Calculated properties

With r2SCAN+rVV10, we obtain for m-phase HfO2 with P21/c symmetry (clamped to the polar phase's (101) plane at -2% biaxial strain, in its own lowest orientation) (remark: the monoclinic phase is strongly distorted) an effective number of nearest neighbors of Hf of 6.2, a mean bond length around Hf of 2.103 angstrom, an effective number of nearest neighbors of O of 3.1 and a mean bond length around O of 2.107 angstrom.
Calculations on tetragonal (P42/nmc) Hf0.5Zr0.5O2 (clamped to the polar phase's (111) plane at +1% biaxial strain, in its own lowest orientation, one quasi-random Hf16Zr16O64 cell) with r2SCAN+rVV10 yield an effective number of nearest neighbors of Hf of 6.5, a mean bond length around Hf of 2.138 angstrom, an effective number of nearest neighbors of Zr of 6.5, a mean bond length around Zr of 2.152 angstrom, an effective number of nearest neighbors of O of 3.2 and a mean bond length around O of 2.145 angstrom.
With r2SCAN+rVV10, we obtain for o-HfO2 (Pca2₁, polar) with 1.56% of O sites vacant and uncompensated ((111) film at -2% biaxial strain, Hf32O63 cell) an effective number of nearest neighbors of Hf of 6.7, a mean bond length around Hf of 2.115 angstrom, an effective number of nearest neighbors of O of 3.4 and a mean bond length around O of 2.114 angstrom.
With r2SCAN+rVV10, we obtain for a superlattice built from repeated rutile TiO2/HfO2 (110) bilayers (2 and 2 cation planes in turn, stress-free, space group P-1) (remark: not checked against measurements) an effective number of neighbours coordinating hafnium of 6, a maximum deviation of hafnium from its ideal crystallographic position of 0.09 angstrom and a maximum deviation of oxygen from its ideal crystallographic position of 0.16 angstrom.
With r2SCAN+rVV10, we obtain for monoclinic (P21/c) HfO2 with N on 1.56% of the anion sites and F on 1.56% of the anion sites (stress-free, Hf32O62NF cell) an effective number of nearest neighbors of Hf of 6.7, a mean bond length around Hf of 2.127 angstrom, an effective number of nearest neighbors of O of 3.4, a mean bond length around O of 2.127 angstrom, an effective number of nearest neighbors of N of 3.9 and a mean bond length around N of 2.109 angstrom.
With r2SCAN+rVV10, we obtain for non-polar orthorhombic (Pbcn) HfO2 with uncompensated vacancies on 3.12% of the O sites (stress-free, Hf32O62 cell) an effective number of nearest neighbors of Hf of 5.7, a mean bond length around Hf of 2.079 angstrom, an effective number of nearest neighbors of O of 2.9 and a mean bond length around O of 2.079 angstrom.
Calculations on o-Hf0.5Zr0.5O2 (Pca2₁, polar) with 1.56% of O sites vacant and uncompensated (clamped to the polar phase's (001) plane at -2% biaxial strain, in its own lowest orientation, one quasi-random Hf16Zr16O63 cell) with r2SCAN+rVV10 yield an effective number of nearest neighbors of Hf of 6.8, a mean bond length around Hf of 2.132 angstrom, an effective number of nearest neighbors of Zr of 6.5, a mean bond length around Zr of 2.142 angstrom, an effective number of nearest neighbors of O of 3.4 and a mean bond length around O of 2.135 angstrom.
Calculations on SrHfO3 perovskite ((110) film at +2% biaxial strain, space group Pnma) with r2SCAN+rVV10 (remark: not checked against measurements) yield an effective number of neighbours coordinating hafnium of 6, a maximum deviation of hafnium from its ideal crystallographic position of 0.00 angstrom and a maximum deviation of oxygen from its ideal crystallographic position of 0.42 angstrom.